A neutral arsenic vacancy in As2 Ba1 Ca2 O8 (space group R$\bar{3}$, No. 148) (26 atoms/cell) was studied in DFT-PBEsol, where its total spin moment per cell equals 1 μ_B.
Within r2SCAN-L, substitutional germanium on the indium site in CrVO4-type InPO$_{4}$ (space group Cmcm, No. 63) (on 1 of 6 sublattice sites) is found to have a total spin moment per cell of 1 μ_B and a maximum atom-resolved spin moment of 0.373 μ_B.
Within BEEF-vdW, the neutral lithium interstitial in Be3 Cd1 S7 Zn3 (space group R3m, No. 160) (42 atoms/cell) (remark: doubtful) is found to have a total spin moment per cell of 0.115 μ_B and a maximum atom-resolved spin moment of 0.017 μ_B.
Substitutional chromium on the tantalum site in O8 Ta2 Zn3 (space group C2/c, No. 15) (on 1 of 4 sublattice sites) was studied in DFT-r2SCAN, where its total spin moment per cell equals 1 μ_B.
W substituting for Ag in orthorhombic AgCNS (space group Pnnm) (12.5% W) was studied in vdW-DF2 (remark: doubtful), where its total spin moment per cell equals 1 μ_B and its maximum atom-resolved spin moment equals 0.414 μ_B.
V substituting for Mo in α-MoO3 (space group Pnma) (12.5% V) was studied in DFT (LDA) (remark: doubtful: the moment doesn't fit the electron count, so bands are partly filled on this k-mesh), where its total spin moment per cell equals 0.742 μ_B and its maximum atom-resolved spin moment equals 0.216 μ_B.
Within DFT-HSE06, substitutional arsenic on the nickel site in D019 Ni$_{3}$In (on 1 of 18 sublattice sites) (remark: doubtful) is found to have a total spin moment per cell of 8.22 μ_B.
Within SOGGA, substitutional lead on the tantalum site (3-fold site) in hexagonal perovskite Ba$_{5}$Ta$_{4}$O$_{15}$ (on 1 of 4 sublattice sites) is found to have a total spin moment per cell of 1 μ_B and a maximum atom-resolved spin moment of 0.282 μ_B.
A neutral fluorine vacancy in Bi1 F6 Rb1 (space group R$\bar{3}$, No. 148) (24 atoms/cell) was studied in DFT (LDA), where its total spin moment per cell equals 1 μ_B and its maximum atom-resolved spin moment equals 0.348 μ_B.
Within rVV10, substitutional manganese on the sulfur site (site 1 of 3) in S3 Zr1 (space group P2$_{1}$/m, No. 11) (on 1 of 24 sublattice sites) (remark: doubtful: the moment doesn't fit the electron count, so bands are partly filled on this k-mesh) is found to have a total spin moment per cell of 4.333 μ_B and a maximum atom-resolved spin moment of 3.743 μ_B.
Substitutional manganese on the copper site (next to 8 Al, 5 Cu and 1 Ni) in Al5 Co1 Cu2 Ni2 (space group P4mm, No. 99) (on 1 of 8 sublattice sites) was studied in DFT-r2SCAN (remark: doubtful), where its total spin moment per cell equals 5.111 μ_B.
Within DFT-PBEsol, Se substituting for Cl in PrTeCl (space group P4/nmm) (25% Se) (remark: doubtful) is found to have a total spin moment per cell of 7.223 μ_B and a maximum atom-resolved spin moment of 1.926 μ_B.
A neutral gallium antisite on the phosphorus site in Al2 As5 Ga4 P1 (space group R3, No. 146) (48 atoms/cell) was studied in DFT-PBEsol (remark: doubtful: the moment doesn't fit the electron count, so bands are partly filled on this k-mesh), where its total spin moment per cell equals 0.553 μ_B and its maximum atom-resolved spin moment equals 0.056 μ_B.
Within r2SCAN+rVV10, a neutral mercury vacancy (site 4 of 4) in Hg4 Mg1 S8 Zn3 (space group P3m1, No. 156) (48 atoms/cell) (remark: doubtful: the moment doesn't fit the electron count, so bands are partly filled on this k-mesh) is found to have a total spin moment per cell of 0.512 μ_B and a maximum atom-resolved spin moment of 0.158 μ_B.
Substitutional lead on the silver site in Ag1 Mn1 S4 Ti1 (space group Imma, No. 74) (on 1 of 4 sublattice sites) was studied in DFT-HSE06, where its total spin moment per cell equals 0.259 μ_B and its maximum atom-resolved spin moment equals 4.108 μ_B.
Within r2SCAN+rVV10, substitutional lead on the aluminum site in orthorhombic YAlO$_{3}$ (on 1 of 8 sublattice sites) is found to have a total spin moment per cell of 1 μ_B and a maximum atom-resolved spin moment of 0.220 μ_B.
Within DFT (LDA), substitutional indium on the silicon site (site 3 of 4) in 8H-SiC (space group P6$_{3}$mc, No. 186) (12.5% In substitution) (remark: doubtful) is found to have a total spin moment per cell of 0.210 μ_B and a maximum atom-resolved spin moment of 0.146 μ_B.
Substitutional tin on the niobium site in As1 Nb1 O5 (space group P4/n, No. 85) (on 1 of 4 sublattice sites) was studied in r2SCAN+rVV10, where its total spin moment per cell equals 1 μ_B and its maximum atom-resolved spin moment equals 0.744 μ_B.
Substitutional gold on the tungsten site in 2H-WTe$_{2}$ (on 1 of 8 sublattice sites) was studied in r2SCAN+rVV10 (remark: doubtful: the moment doesn't fit the electron count, so bands are partly filled on this k-mesh), where its total spin moment per cell equals 0.778 μ_B and its maximum atom-resolved spin moment equals 0.588 μ_B.
Substitutional tantalum on the hafnium site in Ge1 Hf1 O4 (space group C2/c, No. 15) (on 1 of 4 sublattice sites) was studied in SCAN+rVV10, where its total spin moment per cell equals 1 μ_B and its maximum atom-resolved spin moment equals 0.734 μ_B.
Within DFT-PBEsol, substitutional indium on the tantalum site in Ni1 O6 Ta2 (space group P4$_{2}$/mnm, No. 136) (on 1 of 8 sublattice sites) is found to have a total spin moment per cell of 6 μ_B and a maximum atom-resolved spin moment of 1.514 μ_B.
Within MS0, Nb substituting for Cd in zinc-blende CdTe (space group F-43m) (25% Nb) is found to have a total spin moment per cell of 2.969 μ_B and a maximum atom-resolved spin moment of 1.820 μ_B.
A neutral iodine vacancy in Eu2 I1 P1 (space group R$\bar{3}$m, No. 166) (28 atoms/cell) was studied in DFT-HSE06, where its total spin moment per cell equals 99 μ_B and its maximum atom-resolved spin moment equals 6.934 μ_B.
Within DFT-r2SCAN, substitutional arsenic on the tellurium site in F2 Ra2 Te1 (space group I4/mmm, No. 139) (on 1 of 5 sublattice sites) is found to have a total spin moment per cell of 1 μ_B.
A neutral zinc vacancy (site 3 of 4) in Cd3 O7 Zn4 (space group Cm, No. 8) (28 atoms/cell) was studied in MS1, where its total spin moment per cell equals 2 μ_B and its maximum atom-resolved spin moment equals 0.412 μ_B.
A neutral magnesium vacancy (site 2 of 2) in Mg4 O8 Si1 Sn1 (space group P3m1, No. 156) (42 atoms/cell) was studied in GAM, where its total spin moment per cell equals 2 μ_B and its maximum atom-resolved spin moment equals 0.389 μ_B.
Substitutional phosphorus on the sulfur site in Cu1 Ga1 Mg2 S4 (space group I$\bar{4}$2m, No. 121) (on 1 of 16 sublattice sites) was studied in DFT (LDA), where its total spin moment per cell equals 0.973 μ_B and its maximum atom-resolved spin moment equals 0.393 μ_B.
Within r2SCAN+rVV10, Cr substituting for Ta in Ta2O5 (space group Pmmn) (12.5% Cr) is found to have a total spin moment per cell of 1 μ_B.
Within DFT-HSE06, substitutional chromium on the titanium site (site 1 of 2) in Hf1 N4 Nb1 Ti2 (space group P4mm, No. 99) (on 1 of 8 sublattice sites) (remark: doubtful) is found to have a total spin moment per cell of 1.33 μ_B.
Within HLE17, substitutional arsenic on the germanium site in ilmenite-type MgGeO$_{3}$ (on 1 of 8 sublattice sites) is found to have a total spin moment per cell of 1.011 μ_B and a maximum atom-resolved spin moment of 0.237 μ_B.
Within Hartree-Fock, substitutional chromium on the cadmium site in stannite Cu$_{2}$CdGeSe$_{4}$ (space group I$\bar{4}$2m, No. 121) (on 1 of 4 sublattice sites) is found to have a total spin moment per cell of 4 μ_B and a maximum atom-resolved spin moment of 3.759 μ_B.
A neutral tellurium vacancy (site 1 of 4) in Mo3 S4 Te4 W1 (space group Cm, No. 8) (24 atoms/cell) was studied in mTASK (remark: doubtful), where its total spin moment per cell equals 0.126 μ_B and its maximum atom-resolved spin moment equals 0.543 μ_B.